Relaxed structures from a DFT study of C on Sb's site at the Al core of the 30° Shockley partial in AlSb (F-43m)

They can include metastable forms and reference structures, such as a clean host or a free molecule. Learned potentials proposed many of the starting structures, and made any amorphous part.

The defect in the perfect supercell (Al288CSb287, charge -1), relaxed in r2SCAN:
576
Lattice="22.7057 -21.4071 0 22.7057 21.4071 0 0 0 17.4789" pbc="T T T"
Sb 17.661 -15.168 -0.001
Al 20.184 -14.272 -0.001
Sb 12.615 -11.597 0
Sb 20.187 -11.594 0
Al 15.139 -10.702 0
Al 22.713 -10.703 0
Sb 15.142 -8.024 0.001
Sb 22.725 -8.026 0.001
Al 10.089 -7.133 0
Al 17.668 -7.131 0.001
Al 25.256 -7.141 -0.001
Sb 10.09 -4.455 0
Sb 17.663 -4.453 0
Sb 25.243 -4.464 -0.002
Al 5.038 -3.563 -0.001
Al 12.613 -3.559 0
Al 20.19 -3.566 0.001
Sb 5.044 -0.885 -0.001
Sb 12.613 -0.882 0
Sb 20.186 -0.889 0
Sb 27.761 -0.905 -0.002
Al 15.134 0.019 0
Al 22.712 -0.002 0
Sb 22.707 2.675 0
Sb 30.281 2.656 0.001
Al 17.657 3.58 -0.001
Al 25.233 3.562 0
Al 32.8 3.559 0
Sb 25.228 6.24 0
Sb 32.798 6.237 0
Al 20.176 7.14 0
Al 27.753 7.127 0
Al 35.321 7.132 0
Sb 27.75 9.806 0
Al 15.098 10.73 0.004
Al 22.694 10.702 -0.001
Al 30.272 10.701 0
Sb 30.27 13.379 0
Al 25.211 14.269 -0.001
Sb 25.22 16.947 -0.001
Sb 34.036 -8.013 2.025
Al 29.125 -7.151 2.119
Al 31.588 -3.669 2.118
Sb 13.847 6.308 2.147
Sb 18.851 13.384 2.146
Al 21.443 -17.839 2.183
Sb 21.451 -15.161 2.183
Sb 29.018 -15.154 2.183
Al 16.399 -14.274 2.184
Al 23.976 -14.266 2.182
Sb 16.402 -11.596 2.185
Sb 23.982 -11.59 2.183
Sb 31.549 -11.577 2.168
Al 11.352 -10.704 2.185
Al 18.926 -10.701 2.185
Al 26.511 -10.699 2.177
Al 34.08 -10.675 2.162
Sb 11.352 -8.025 2.186
Sb 18.932 -8.023 2.187
Sb 26.568 -8.024 2.158
Al 36.56 -7.167 2.161
Al 13.878 -7.131 2.187
Al 21.461 -7.136 2.186
Sb 6.302 -4.457 2.184
Sb 13.876 -4.454 2.186
Sb 21.454 -4.459 2.185
Sb 29.039 -4.479 2.169
Sb 36.568 -4.48 2.168
Al 8.826 -3.559 2.184
Al 16.401 -3.558 2.186
Al 23.982 -3.573 2.183
Al 39.081 -3.581 2.181
Sb 31.56 -0.968 2.157
Sb 1.253 -0.895 2.182
Sb 8.828 -0.882 2.183
Sb 16.397 -0.88 2.185
Sb 23.974 -0.895 2.186
Sb 39.099 -0.902 2.182
Al 3.776 0.002 2.183
Al 11.35 0.018 2.182
Al 18.924 0.005 2.185
Al 26.501 -0.011 2.183
Al 34.062 -0.023 2.177
Al 41.618 -0.006 2.183
Sb 3.783 2.679 2.183
Sb 11.349 2.696 2.18
Sb 18.919 2.681 2.184
Sb 26.495 2.667 2.186
Sb 34.06 2.658 2.182
Sb 41.627 2.672 2.183
Al 6.306 3.579 2.183
Al 13.861 3.621 2.168
Al 21.445 3.569 2.186
Al 29.021 3.552 2.186
Al 36.581 3.556 2.182
Sb 21.441 6.245 2.185
Sb 29.015 6.232 2.187
Sb 36.583 6.236 2.184
Al 23.965 7.133 2.186
Al 31.537 7.13 2.186
Al 8.833 7.161 2.181
Al 16.384 7.153 2.179
Sb 16.381 9.823 2.176
Sb 23.961 9.81 2.184
Sb 31.535 9.809 2.186
Al 18.9 10.71 2.178
Al 26.485 10.698 2.185
Sb 26.479 13.377 2.184
Al 21.389 14.265 2.168
Al 29.003 14.273 2.184
Sb 21.424 16.942 2.179
Al 23.95 17.835 2.182
Al 32.824 -7.155 4.293
Al 25.284 -7.143 4.349
Al 30.302 -0.05 4.349
Sb 22.704 -18.731 4.369
Al 25.227 -17.836 4.369
Sb 17.664 -15.164 4.369
Sb 25.232 -15.161 4.369
Al 20.188 -14.269 4.368
Al 27.756 -14.266 4.368
Sb 12.616 -11.598 4.37
Sb 20.193 -11.591 4.369
Sb 27.763 -11.592 4.367
Al 15.14 -10.702 4.37
Al 22.72 -10.701 4.367
Al 30.291 -10.706 4.358
Sb 15.144 -8.024 4.372
Sb 22.745 -8.024 4.361
Sb 30.298 -8.032 4.357
Al 10.086 -7.132 4.37
Al 17.671 -7.13 4.374
Sb 10.088 -4.454 4.369
Sb 17.664 -4.451 4.372
Sb 25.25 -4.467 4.364
Sb 32.809 -4.482 4.357
Sb 40.354 -4.464 4.366
Al 5.035 -3.567 4.368
Al 12.612 -3.557 4.369
Al 20.193 -3.566 4.371
Al 27.78 -3.587 4.359
Al 35.328 -3.585 4.358
Sb 5.04 -0.89 4.368
Sb 12.611 -0.88 4.368
Sb 20.187 -0.889 4.372
Sb 27.767 -0.909 4.364
Sb 35.322 -0.905 4.367
Sb 42.883 -0.895 4.369
Al 7.563 0.007 4.369
Al 15.131 0.026 4.364
Al 22.714 -0.003 4.372
Al 37.841 -0.008 4.367
Al 45.404 -0.001 4.369
Sb 30.287 2.637 4.361
Sb 7.566 2.682 4.369
Sb 15.123 2.707 4.356
Sb 22.707 2.674 4.372
Sb 37.844 2.67 4.369
Al 10.088 3.582 4.368
Al 17.654 3.579 4.367
Al 25.234 3.561 4.372
Al 32.802 3.554 4.367
Al 40.366 3.566 4.368
Sb 25.227 6.239 4.372
Sb 32.799 6.234 4.369
Sb 10.089 6.256 4.366
Sb 17.648 6.253 4.364
Al 20.172 7.142 4.367
Al 27.754 7.124 4.373
Al 35.321 7.13 4.369
Al 12.61 7.158 4.364
Sb 12.606 9.829 4.363
Sb 20.17 9.818 4.364
Sb 27.748 9.804 4.372
Al 15.131 10.707 4.369
Al 22.693 10.704 4.367
Al 30.27 10.702 4.37
Sb 15.118 13.38 4.363
Sb 22.672 13.381 4.356
Sb 30.266 13.38 4.371
Al 17.637 14.266 4.364
Al 25.202 14.268 4.363
Sb 25.216 16.945 4.367
Al 20.168 17.834 4.368
Al 21.444 -17.838 6.554
Sb 21.448 -15.161 6.554
Sb 29.015 -15.158 6.555
Al 16.402 -14.272 6.554
Al 23.972 -14.268 6.555
Sb 16.405 -11.593 6.554
Sb 23.978 -11.592 6.554
Sb 31.539 -11.59 6.555
Al 11.352 -10.705 6.554
Al 18.93 -10.699 6.555
Al 26.507 -10.704 6.555
Al 34.062 -10.692 6.555
Sb 11.352 -8.026 6.554
Sb 18.948 -8.021 6.554
Sb 26.519 -8.029 6.555
Sb 34.046 -8.019 6.555
Al 13.877 -7.13 6.554
Al 21.483 -7.137 6.555
Al 29.048 -7.145 6.555
Al 36.571 -7.144 6.555
Sb 6.298 -4.458 6.554
Sb 13.875 -4.452 6.554
Sb 21.461 -4.46 6.555
Sb 29.029 -4.47 6.555
Sb 36.578 -4.467 6.554
Al 8.823 -3.563 6.554
Al 16.398 -3.551 6.555
Al 23.991 -3.578 6.555
Al 31.557 -3.598 6.555
Al 39.097 -3.576 6.554
Sb 1.256 -0.893 6.554
Sb 8.825 -0.887 6.554
Sb 16.391 -0.87 6.554
Sb 23.981 -0.9 6.554
Sb 31.549 -0.919 6.555
Sb 39.102 -0.897 6.554
Al 3.778 0.002 6.554
Al 11.348 0.011 6.555
Al 18.921 0.007 6.554
Al 26.51 -0.017 6.555
Al 34.067 -0.016 6.554
Al 41.622 -0.004 6.554
Sb 3.783 2.678 6.554
Sb 11.348 2.687 6.554
Sb 18.915 2.683 6.554
Sb 26.499 2.662 6.554
Sb 34.062 2.664 6.554
Sb 41.627 2.674 6.554
Al 29.03 3.533 6.554
Al 6.305 3.575 6.555
Al 13.87 3.587 6.555
Al 21.441 3.572 6.554
Al 36.583 3.562 6.554
Sb 21.435 6.249 6.554
Sb 29.019 6.218 6.554
Sb 36.585 6.24 6.554
Sb 13.866 6.26 6.555
Al 8.833 7.145 6.555
Al 16.392 7.142 6.555
Al 23.961 7.135 6.554
Al 31.537 7.127 6.554
Sb 16.392 9.815 6.555
Sb 23.957 9.813 6.554
Sb 31.534 9.807 6.554
Al 18.912 10.705 6.555
Al 26.481 10.701 6.554
Sb 18.903 13.38 6.554
Sb 26.466 13.379 6.554
Al 21.425 14.268 6.554
Al 28.995 14.272 6.554
Sb 21.433 16.945 6.554
Al 23.955 17.837 6.554
Sb 22.705 -18.731 8.74
Al 25.227 -17.836 8.74
Sb 17.664 -15.164 8.74
Sb 25.232 -15.16 8.74
Al 20.188 -14.269 8.741
Al 27.756 -14.266 8.741
Sb 12.616 -11.598 8.739
Sb 20.193 -11.591 8.74
Sb 27.764 -11.592 8.743
Al 15.14 -10.702 8.739
Al 22.72 -10.701 8.742
Sb 15.144 -8.024 8.737
Sb 22.745 -8.024 8.748
Al 10.086 -7.132 8.739
Al 17.671 -7.13 8.735
Sb 10.088 -4.454 8.74
Sb 17.664 -4.451 8.737
Sb 25.251 -4.467 8.745
Sb 40.354 -4.464 8.743
Al 5.035 -3.567 8.741
Al 12.612 -3.557 8.74
Al 20.192 -3.566 8.738
Sb 5.04 -0.89 8.741
Sb 12.611 -0.88 8.741
Sb 20.187 -0.889 8.738
Sb 27.767 -0.909 8.745
Sb 35.322 -0.905 8.742
Sb 42.883 -0.895 8.74
Al 7.563 0.007 8.74
Al 15.131 0.026 8.745
Al 22.714 -0.003 8.737
Al 37.841 -0.008 8.741
Al 45.404 -0.001 8.74
Sb 30.287 2.638 8.748
Sb 7.566 2.682 8.741
Sb 22.707 2.675 8.737
Sb 37.844 2.67 8.74
Al 10.088 3.583 8.741
Al 17.654 3.579 8.742
Al 25.234 3.561 8.737
Al 32.802 3.554 8.741
Al 40.366 3.566 8.74
Sb 25.227 6.239 8.737
Sb 32.799 6.234 8.739
Sb 10.089 6.256 8.743
Sb 17.649 6.253 8.745
Al 20.173 7.142 8.742
Al 27.754 7.124 8.735
Al 35.321 7.13 8.74
Al 12.61 7.159 8.745
Sb 12.606 9.829 8.748
Sb 20.17 9.818 8.745
Sb 27.748 9.804 8.737
Al 15.13 10.707 8.741
Al 22.693 10.704 8.742
Al 30.27 10.702 8.738
Sb 15.117 13.38 8.748
Sb 30.266 13.38 8.738
Al 17.637 14.266 8.745
Al 25.202 14.268 8.745
Sb 25.216 16.945 8.742
Al 20.168 17.834 8.741
Al 30.292 -10.705 8.751
Sb 30.299 -8.032 8.753
Al 32.826 -7.156 8.819
Al 25.284 -7.143 8.761
Sb 32.809 -4.482 8.753
Al 27.78 -3.587 8.751
Al 35.328 -3.585 8.751
Al 30.302 -0.05 8.76
Sb 15.123 2.707 8.753
Sb 22.672 13.381 8.753
Al 21.443 -17.839 10.926
Sb 21.451 -15.161 10.926
Sb 29.018 -15.154 10.927
Al 16.399 -14.274 10.925
Al 23.976 -14.266 10.928
Sb 16.402 -11.596 10.924
Sb 23.982 -11.589 10.927
Sb 31.548 -11.577 10.942
Al 11.352 -10.704 10.923
Al 18.926 -10.701 10.924
Al 26.511 -10.698 10.932
Sb 11.352 -8.025 10.922
Sb 18.932 -8.023 10.922
Al 13.878 -7.131 10.922
Al 21.461 -7.136 10.924
Sb 6.302 -4.456 10.925
Sb 13.876 -4.454 10.923
Sb 21.454 -4.459 10.924
Sb 29.04 -4.479 10.941
Sb 36.568 -4.48 10.941
Al 8.826 -3.559 10.925
Al 16.4 -3.558 10.923
Al 23.982 -3.573 10.927
Al 39.082 -3.581 10.928
Sb 1.253 -0.895 10.927
Sb 8.828 -0.881 10.926
Sb 16.397 -0.88 10.924
Sb 23.974 -0.895 10.924
Sb 39.099 -0.902 10.926
Al 3.776 0.003 10.926
Al 11.351 0.019 10.927
Al 18.924 0.005 10.924
Al 26.501 -0.011 10.926
Al 34.062 -0.023 10.932
Al 41.618 -0.006 10.925
Sb 3.783 2.679 10.926
Sb 11.349 2.697 10.929
Sb 18.919 2.681 10.925
Sb 26.495 2.668 10.923
Sb 34.06 2.659 10.926
Sb 41.627 2.672 10.926
Al 6.306 3.579 10.926
Al 13.862 3.622 10.941
Al 21.445 3.569 10.923
Al 29.021 3.552 10.923
Al 36.581 3.556 10.927
Sb 21.441 6.245 10.924
Sb 29.015 6.232 10.922
Sb 36.583 6.236 10.925
Al 23.965 7.133 10.923
Al 31.537 7.13 10.923
Al 8.833 7.161 10.928
Al 16.384 7.153 10.931
Sb 16.381 9.824 10.935
Sb 23.961 9.81 10.925
Sb 31.535 9.809 10.923
Al 18.9 10.71 10.931
Al 26.485 10.698 10.924
Sb 26.479 13.377 10.925
Al 21.389 14.265 10.941
Al 29.003 14.273 10.924
Sb 21.424 16.942 10.929
Al 23.95 17.835 10.927
Al 34.079 -10.674 10.95
Sb 26.568 -8.024 10.952
Al 29.125 -7.152 10.993
Al 36.56 -7.166 10.95
Al 31.589 -3.669 10.993
Sb 31.56 -0.968 10.951
Sb 13.847 6.309 10.963
Sb 18.851 13.384 10.963
Sb 34.037 -8.013 11.087
Sb 22.704 -18.734 13.111
Al 25.228 -17.834 13.112
Sb 17.661 -15.168 13.11
Sb 25.238 -15.159 13.112
Al 20.184 -14.272 13.11
Al 27.763 -14.257 13.114
Sb 12.615 -11.597 13.108
Sb 20.188 -11.594 13.109
Sb 27.77 -11.586 13.114
Al 15.139 -10.702 13.109
Al 22.713 -10.703 13.109
Al 30.294 -10.679 13.141
Sb 15.142 -8.024 13.108
Sb 22.725 -8.026 13.108
Al 10.089 -7.133 13.108
Al 17.668 -7.131 13.108
Al 25.256 -7.141 13.111
Sb 10.09 -4.455 13.109
Sb 17.663 -4.453 13.109
Sb 25.243 -4.464 13.111
Sb 40.334 -4.475 13.116
Al 5.038 -3.563 13.11
Al 12.613 -3.559 13.109
Al 20.19 -3.566 13.109
Al 27.774 -3.583 13.121
Al 35.303 -3.598 13.14
Sb 5.044 -0.885 13.11
Sb 12.613 -0.882 13.109
Sb 20.186 -0.889 13.109
Sb 27.761 -0.904 13.11
Sb 35.317 -0.916 13.114
Sb 42.875 -0.903 13.112
Al 7.566 0.016 13.111
Al 15.134 0.019 13.109
Al 22.712 -0.002 13.109
Al 30.29 -0.025 13.11
Al 37.833 -0.02 13.114
Al 45.398 -0.004 13.112
Sb 7.572 2.694 13.111
Sb 15.13 2.697 13.111
Sb 22.707 2.675 13.109
Sb 30.281 2.657 13.107
Sb 37.842 2.661 13.111
Al 10.092 3.6 13.114
Al 17.657 3.58 13.11
Al 25.233 3.562 13.108
Al 32.8 3.559 13.109
Al 40.361 3.56 13.111
Sb 25.228 6.24 13.108
Sb 32.798 6.238 13.108
Sb 10.094 6.278 13.116
Sb 17.653 6.254 13.111
Al 20.177 7.139 13.109
Al 27.753 7.127 13.108
Al 35.321 7.132 13.109
Sb 20.171 9.814 13.111
Sb 27.75 9.806 13.109
Al 15.098 10.731 13.107
Al 22.694 10.702 13.11
Al 30.272 10.702 13.109
Sb 22.684 13.379 13.111
Sb 30.27 13.38 13.109
Al 25.211 14.269 13.109
Sb 25.221 16.947 13.11
Al 20.154 17.826 13.114
Sb 30.445 -8.018 13.184
Sb 32.844 -4.626 13.183
Al 12.584 7.254 13.156
Sb 12.551 9.951 13.213
Sb 14.983 13.392 13.213
Al 17.538 14.258 13.155
Al 33.098 -7.35 13.623
Al 21.43 -17.853 15.294
Sb 21.441 -15.173 15.294
Sb 29.062 -15.104 15.294
Al 16.4 -14.272 15.294
Al 23.966 -14.274 15.294
Sb 16.402 -11.594 15.294
Sb 23.972 -11.598 15.294
Sb 31.659 -11.459 15.295
Al 11.353 -10.704 15.294
Al 18.926 -10.7 15.294
Al 26.498 -10.704 15.294
Al 34.058 -10.071 15.296
Sb 11.353 -8.026 15.294
Sb 18.932 -8.023 15.294
Sb 26.515 -8.03 15.294
C 34.058 -8.03 15.297
Al 35.983 -7.35 15.295
Al 29.054 -7.167 15.295
Al 13.878 -7.131 15.294
Al 21.461 -7.136 15.294
Sb 36.492 -4.624 15.294
Sb 6.302 -4.458 15.294
Sb 13.876 -4.454 15.294
Sb 21.452 -4.459 15.294
Sb 29.04 -4.481 15.294
Al 39.012 -3.662 15.294
Al 8.826 -3.561 15.294
Al 16.4 -3.557 15.294
Al 23.979 -3.573 15.294
Al 31.578 -3.599 15.294
Sb 39.065 -0.961 15.294
Sb 1.262 -0.886 15.294
Sb 8.828 -0.884 15.294
Sb 16.396 -0.88 15.294
Sb 23.974 -0.895 15.294
Sb 31.545 -0.918 15.293
Al 3.786 0.018 15.294
Al 11.351 0.015 15.294
Al 18.923 0.006 15.294
Al 26.5 -0.009 15.294
Al 34.061 -0.012 15.294
Al 41.588 -0.038 15.294
Sb 41.612 2.648 15.294
Sb 3.802 2.699 15.294
Sb 11.351 2.692 15.294
Sb 18.92 2.682 15.294
Sb 26.494 2.669 15.294
Sb 34.06 2.667 15.294
Al 6.327 3.616 15.294
Al 13.868 3.601 15.294
Al 21.445 3.57 15.294
Al 29.021 3.552 15.294
Al 36.581 3.561 15.294
Sb 21.441 6.245 15.294
Sb 29.016 6.232 15.294
Sb 36.583 6.24 15.294
Sb 13.865 6.28 15.294
Al 23.965 7.133 15.294
Al 31.537 7.13 15.294
Al 16.39 7.161 15.294
Al 8.886 7.251 15.294
Sb 16.372 9.83 15.295
Sb 23.961 9.81 15.294
Sb 31.535 9.808 15.294
Al 18.896 10.703 15.294
Al 26.485 10.699 15.294
Sb 18.885 13.378 15.293
Sb 26.479 13.377 15.294
Al 21.412 14.269 15.293
Al 29.004 14.272 15.294
Sb 21.432 16.945 15.294
Al 23.956 17.841 15.294
Al 33.097 -7.35 16.968
Al 30.294 -10.679 17.449
Sb 30.444 -8.018 17.407
Sb 32.843 -4.626 17.406
Al 35.303 -3.597 17.449
Al 12.584 7.253 17.433
Sb 12.551 9.95 17.377
Sb 14.984 13.392 17.376
Al 17.539 14.259 17.432
Sb 22.704 -18.734 17.477
Al 25.228 -17.834 17.476
Sb 25.238 -15.159 17.476
Al 27.763 -14.257 17.474
Sb 27.77 -11.586 17.474
Sb 40.334 -4.475 17.472
Al 27.774 -3.583 17.467
Sb 35.318 -0.916 17.473
Sb 42.875 -0.903 17.476
Al 7.566 0.015 17.477
Al 30.29 -0.025 17.477
Al 37.834 -0.02 17.474
Al 45.398 -0.004 17.476
Sb 7.572 2.694 17.476
Sb 15.13 2.697 17.477
Sb 37.841 2.661 17.476
Al 10.092 3.6 17.474
Al 40.361 3.56 17.477
Sb 10.094 6.278 17.473
Sb 17.652 6.254 17.477
Sb 20.171 9.815 17.476
Sb 22.684 13.379 17.476
Al 20.153 17.826 17.473
